When BaLaAgCl6 (P3) is calculated with HSE06 hybrid DFT, the calculated lowest direct bandgap is 5.44 eV.